Compound  Symmetry  System  Theory  Remark  Result
IrCl(CO)3 adsorbed on Si-terminated IrSi(011) (axes b < a < c)  -  -  rev-vdW-DF2  this method missed its lab check on binding energies; some starts fell apart, so it may be short-lived  adsorption Gibbs free energy ΔG_ads(T, p) at T = 200 °C and p = 10 Pa, harmonic approximation -1.55 eV; adsorption Gibbs free energy ΔG_ads(T, p) at T = 300 °C and p = 10 Pa, harmonic approximation -1.27 eV; adsorption Gibbs free energy ΔG_ads(T, p) at T = 400 °C and p = 10 Pa, harmonic approximation -0.99 eV
VAl₃  No. 139  (103) surface plane, outer planes as cut: Al/Al/Al/V at depths of 0.0/0.6/1.1/1.7 Å, axes: 3.8 × 3.8 × 8.3 Å  rev-vdW-DF2  not checked against measurements  surface energy σ (at mid-range chemical potentials) 1.7 J/m²; surface energy σ (Al-poor limit) 1.9 J/m²; surface energy σ (Al-rich limit) 1.6 J/m²
one Pb atom on free-standing monolayer 1H-MoS2 with a vacancy of one Mo and three of its S neighbours (cut from the upper face)  -  where it lands from above  r²SCAN+rVV10  this method missed its lab check  z coordinate relative to the sheet's mid-plane 2.43 Å
reaction SiOC(CH3)(CHC(CH3)(O))* → acac* + Si* on Ni/Si-terminated NiSi(010) (axes b < a < c)  -  acac: acetylacetonate  harmonic transition-state theory on optB88-vdW//rev-vdW-DF2  the same calculation in rev-vdW-DF2 missed its lab check on barriers  log10 of the forward rate constant in s⁻¹ at 200 °C 2.7; log10 of the forward rate constant in s⁻¹ at 300 °C 4.5; log10 of the forward rate constant in s⁻¹ at 400 °C 5.8; log10 of the reverse reaction rate per site in s⁻¹ at unit coverages and 300 °C 1.5
gaseous OsOF3⁻  -  singlet, anion of: trifluorooxoosmium  r²SCAN-D4//ωB97X-D3(BJ)  -  ΔE_elec(triplet − singlet) 0.01 eV
clean (110) facet of Mo  -  MoCl5 adsorbed on a full inhibitor layer of thiophene (bound by thiophene → C4H4S*; 2.6 per nm²), 1.54 nm² surface unit cell  transition-state theory on r²SCAN+rVV10  not checked against measurements; with estimated vibrations  log10 of the prefactor of molecular desorption in s⁻¹ at 400 °C 18.1
clean surface of InGaZnO₄ in the amorphous phase  -  Al atom (in C4H10Al; bonded to 2 C, and to 2 O of the surface) of reacted AlEt3 (split into C4H10Al (on O) and C2H5 (on Ga)), coverage = 0.86/nm2  r²SCAN ΔSCF on r²SCAN+rVV10 geometries  its lab check passed, but had no case like this; one small patch, and a learned potential made the glass; its calibration, in a metal, may not carry over; other products may be lower  EB(Al 2p3/2) (adsorbate-free surface E_vac = 0, calibrated to one experimental line) 78.17 eV
SiO₂ with an amorphous structure  -  one N2 molecule, transition state with closest guest–host pair N···O at 2.60 Å, in one cell's bottleneck, bounded by a ring of 9 Si plus 9 O and centred 2.23 Å from the nearest atom of the glass without the guest  r²SCAN+rVV10  a learned potential made the glass  highest harmonic normal-mode frequency of the gas species with the glass network fixed 2490 1/cm; 2nd largest harmonic wavenumber of the guest species with the host immobilized 300 1/cm; rigid-host harmonic frequency ω of guest mode 3 (in descending order of frequency) 270 1/cm; harmonic vibrational frequency of the guest's 4th highest mode with the glass atoms frozen 150 1/cm; harmonic vibrational frequency of the guest's 5th highest mode with the glass atoms frozen 140 1/cm
amorphous SiOC (9 at.% C, no H, modeled as Si₄₂C₁₀O₆₄)  -  one NH3 molecule, transition state with closest guest–host pair H···O at 2.22 Å, in one cell's bottleneck, bounded by a ring of 9 Si plus 9 O and centred 2.38 Å from the nearest atom of the glass without the guest  r²SCAN+rVV10  the glass is a bond-switching model; for the intact gas, which may also react with the glass  net AIM charge on the molecule 0.01 e; longest intramolecular bond length 1.016 Å; maximum atomic displacement of the glass 0.32 Å; deformation energy of the glass 0.22 eV
extra lanthanum atom in organosilicate glass (SiCOH) with one methyl group per three Si  -  most stable site in each amorphous cell, cell-averaged  DD-PBE0 on r²SCAN geometries  not checked against measurements; the glass is a bond-switching model  transition level ε(2+/+) measured from the VBM 4.38 eV; transition level ε(+/0) measured from the VBM 7.70 eV
aqueous cleavage of the Si-O bond of Si(OH)3-OSi(OH)3 (a cluster model of SiO2) by water (helped by NH4⁺)  -  1 M etchant, 3 more waters treated explicitly, associative channel  ωB97M-V/C-PCM//B3LYP-D4  this method missed its lab check  product-complex free energy at 25 °C, referenced to the free reactants 27.6 kJ mol⁻¹
wurtzite ZnO alloyed with Be at 8.33% of the cation sites  -  stress-free, one Zn₄₄Be₄O₄₈ SQS, homogeneous ferroelectric reversal along the path through the layered-hexagonal nonpolar reference  r²SCAN+rVV10  this method missed its lab check; real films switch at far lower fields  forward intrinsic coercive field (maximum-slope estimate from the switching path) 21.3 MV/cm; theoretical intrinsic coercivity from the steepest slope of the polarization-reversal path, backward 21.3 MV/cm
isolated neutral Ge–Ag atom pair  -  lowest potential curve found, separated-atom asymptote set to zero  scalar-relativistic r²SCAN  not checked against measurements  pair interaction energy at an interatomic distance of 0.3 Å 9306.6 eV; pair interaction energy at an interatomic distance of 0.35 Å 6220.3 eV; pair interaction energy at an interatomic distance of 0.4 Å 4357.0 eV; pair interaction energy at an interatomic distance of 0.45 Å 3134.2 eV; pair interaction energy at an interatomic distance of 0.5 Å 2229.6 eV; pair interaction energy at an interatomic distance of 0.6 Å 1192.9 eV
single N atom inserted into amorphous Ti₄₂Si₈N₅₀  -  in one simulation cell, at the energetically most favorable site, 2.00, 2.02, 2.05 and 2.12 Å from neighboring Ti atoms  r²SCAN  a most stable site has a host atom moved to another place, and a lower one may have been missed; a learned potential made the glass  Bader charge QB of nitrogen -1.55 e; approximate partial molar volume of nitrogen (per atom) 1.7 Å3; change in the cell's magnetic moment on adding N -0.86 μB; maximum host-atom displacement (N atom) 2.95 Å
SiCl4 adsorbed on zinc-blende ZnS(110), with one H2S for each top Zn, a third of them split into SH and H  -  intact molecule, surface coverage 0.82 nm^-2  r²SCAN+rVV10  not checked against measurements  adsorption energy, defined as E(adsorbate/surface) − E(surface) − E(free adsorbate) -0.39 eV
missing oxygen atom in amorphous In-Ga-Zn oxide with In, Ga and Zn in the atomic ratio 1:1:4  -  structure 5, 156 atoms per cell, EF = EC, μ = ½E(O₂)  r²SCAN  a learned potential made the glass; not checked against measurements  formation energy of the most favorable site in the 0 charge state 2.75 eV